Simulation summary

Compound  Symmetry  Method  Result
CaO2  C2/c  an optimally tuned hybrid (PBE-based)  offset of the lowest direct gap above the band gap, calculated with the optimally tuned hybrid 0.70 eV; tuned short-range exact-exchange mixing parameter 38.3 %; spread of the WF selected for tuning 1.75 Å²
La₂LiO₆Ta  #12  an optimally tuned hybrid (PBE-based, with a spin-orbit correction)  offset of the lowest direct gap above the band gap, calculated with the optimally tuned hybrid 0.14 eV
BaO₄SrTi  #63  an optimally tuned hybrid (PBE-based, with a spin-orbit correction)  offset of the lowest direct gap above the band gap, calculated with the optimally tuned hybrid 0.00 eV
HfMoO₇Te  #143  an optimally tuned hybrid (PBE-based, with a spin-orbit correction)  offset of the lowest direct gap above the band gap, calculated with the optimally tuned hybrid 0.18 eV
BeLiO₄P  #82  an optimally tuned hybrid (PBE-based)  offset of the lowest direct gap above the band gap, calculated with the optimally tuned hybrid 0.54 eV; tuned short-range exact-exchange mixing parameter 37.5 %; spread of the WF selected for tuning 1.67 Å²
Ca₂Li₂O₄Sr  #166  an optimally tuned hybrid (PBE-based, with a spin-orbit correction)  offset of the lowest direct gap above the band gap, calculated with the optimally tuned hybrid 0.34 eV
matlockite ClFPb  -  an optimally tuned hybrid (PBE-based, with a spin-orbit correction)  offset of the lowest direct gap above the band gap, calculated with the optimally tuned hybrid 0.09 eV
Ag₂Cl₇Na₅  #139  an optimally tuned hybrid (PBE-based, with a spin-orbit correction)  offset of the lowest direct gap above the band gap, calculated with the optimally tuned hybrid 1.64 eV
BeO₁₆S₄Sc₂  #81  an optimally tuned hybrid (PBE-based)  offset of the lowest direct gap above the band gap, calculated with the optimally tuned hybrid 0.06 eV; tuned short-range exact-exchange mixing parameter 41.5 %; spread of the WF selected for tuning 3.44 Å²
BeF₆RbSb  #4  an optimally tuned hybrid (PBE-based, with a spin-orbit correction)  offset of the lowest direct gap above the band gap, calculated with the optimally tuned hybrid 0.27 eV
MgNaP  #215  an optimally tuned hybrid (PBE-based)  offset of the lowest direct gap above the band gap, calculated with the optimally tuned hybrid 0.00 eV; tuned short-range exact-exchange mixing parameter 29.6 %; spread of the WF selected for tuning 2.88 Å²
cubic CsK₂Sb  -  an optimally tuned hybrid (PBE-based, with a spin-orbit correction)  offset of the lowest direct gap above the band gap, calculated with the optimally tuned hybrid 0.00 eV
HgO₂Sr  #166  an optimally tuned hybrid (PBE-based, with a spin-orbit correction)  offset of the lowest direct gap above the band gap, calculated with the optimally tuned hybrid 0.22 eV
Pd₃Rb₂S₄  #69  an optimally tuned hybrid (PBE-based, with a spin-orbit correction)  offset of the lowest direct gap above the band gap, calculated with the optimally tuned hybrid 0.13 eV
AgBr₆KPd  #146  an optimally tuned hybrid (PBE-based, with a spin-orbit correction)  offset of the lowest direct gap above the band gap, calculated with the optimally tuned hybrid 0.15 eV
paraelectric SbSI  Pnma  an optimally tuned hybrid (PBE-based, with a spin-orbit correction)  offset of the lowest direct gap above the band gap, calculated with the optimally tuned hybrid 0.16 eV
AlCaO₅Ta  #15  an optimally tuned hybrid (PBE-based, with a spin-orbit correction)  offset of the lowest direct gap above the band gap, calculated with the optimally tuned hybrid 0.07 eV
AsBeNa  #129  an optimally tuned hybrid (PBE-based, with a spin-orbit correction)  offset of the lowest direct gap above the band gap, calculated with the optimally tuned hybrid 0.06 eV
B₂F₈LiNa  #12  an optimally tuned hybrid (PBE-based)  offset of the lowest direct gap above the band gap, calculated with the optimally tuned hybrid 0.02 eV; tuned short-range exact-exchange mixing parameter 49.6 %; spread of the WF selected for tuning 1.16 Å²
Cs₂O₇PbTa₂  #42  an optimally tuned hybrid (PBE-based, with a spin-orbit correction)  offset of the lowest direct gap above the band gap, calculated with the optimally tuned hybrid 0.62 eV
KNbO₃  #38  an optimally tuned hybrid (PBE-based, with a spin-orbit correction)  offset of the lowest direct gap above the band gap, calculated with the optimally tuned hybrid 0.92 eV
KTl2AlF6  Fm-3m  an optimally tuned hybrid (PBE-based, with a spin-orbit correction)  offset of the lowest direct gap above the band gap, calculated with the optimally tuned hybrid 0.00 eV
RbBi2F7  C2/m  an optimally tuned hybrid (PBE-based, with a spin-orbit correction)  offset of the lowest direct gap above the band gap, calculated with the optimally tuned hybrid 0.48 eV
CdMoO₆Se  #4  an optimally tuned hybrid (PBE-based, with a spin-orbit correction)  offset of the lowest direct gap above the band gap, calculated with the optimally tuned hybrid 0.19 eV
HgO₂Tl₂  #12  an optimally tuned hybrid (PBE-based, with a spin-orbit correction)  offset of the lowest direct gap above the band gap, calculated with the optimally tuned hybrid 0.42 eV
AlPO4  I-4  an optimally tuned hybrid (PBE-based)  offset of the lowest direct gap above the band gap, calculated with the optimally tuned hybrid 0.00 eV; tuned short-range exact-exchange mixing parameter 44.0 %; spread of the WF selected for tuning 3.00 Å²
K2HfCl6  P21/c  an optimally tuned hybrid (PBE-based, with a spin-orbit correction)  offset of the lowest direct gap above the band gap, calculated with the optimally tuned hybrid 0.01 eV
LuAlO3  Pnma  an optimally tuned hybrid (PBE-based, with a spin-orbit correction)  offset of the lowest direct gap above the band gap, calculated with the optimally tuned hybrid 0.00 eV
Nb₂O₇Sr₂  #36  an optimally tuned hybrid (PBE-based, with a spin-orbit correction)  offset of the lowest direct gap above the band gap, calculated with the optimally tuned hybrid 0.20 eV
RbSc(SO4)2  P-3  an optimally tuned hybrid (PBE-based, with a spin-orbit correction)  offset of the lowest direct gap above the band gap, calculated with the optimally tuned hybrid 0.07 eV
CsH₃Mg  #221  an optimally tuned hybrid (PBE-based, with a spin-orbit correction)  offset of the lowest direct gap above the band gap, calculated with the optimally tuned hybrid 2.22 eV
Cs₂I₄Pd  #123  an optimally tuned hybrid (PBE-based, with a spin-orbit correction)  offset of the lowest direct gap above the band gap, calculated with the optimally tuned hybrid 0.37 eV